First-principles data

Crystal; Space group; Method; Heat of formation [eV/atom]; measured
magnesium metagermanate (MgGeO3); C2/m; DFT (PBEsol); -2.16; MgGeO3 (phase not stated): formation enthalpy = -2.5046 eV/atom (298 K)